crystal & symmetry & system & functional & result & experimental value \\
\hline
As$_2$GaIn$_2$N & P3m1 & - & rev-vdW-DF2 & formation energy per atom -0.05 eV atom⁻¹ & - \\
antimony trisulfide & P2$_1$/m & - & DFT-HSE06 & computed direct gap E$_g$,dir 1.344 eV & Sb2S3 (Pnma): smallest direct gap 1.72 eV (single crystal, direct, optical absorption) \\
strontium calcium scandium oxide SrCaSc$_4$O$_8$ & F-43m & - & DFT-HSE06 & computed electronic band gap 5.43 eV & - \\
Ti$_2$TaNb$_3$ intermetallic & Cmmm & - & DFT-HSE06 & computed electronic band gap 0.00 eV & - \\
Ba$_4$MgCd intermetallic & P4/mmm & - & DFT-r2SCAN & density 3.873 g/cm^3; mean nearest-neighbor separation 3.699 Å; a-axis length 4.330 Å; lattice constant c 15.69 Å; mean distance d$_{avg}$ of the 8 nearest atoms from the Cd site 3.649 Å & - \\
MoPd$_3$ intermetallic & P6$_3$/mmc & - & DFT (LDA) & atomic volume 14.3 Å³/atom & - \\
KTlO2 & P-3m1 & on the lattice of KInO2 & SCAN0 & computed electronic band gap 3.31 eV & - \\
scandium molybdenum silicide ScMo$_2$Si$_2$ & P4/mbm & at the lattice parameters of ScNb$_2$Si$_2$ & DFT-r2SCAN & mean nearest-neighbor separation 2.596 Å; mean distance d$_{avg}$ of the 6 nearest atoms from the Mo site 2.659 Å & - \\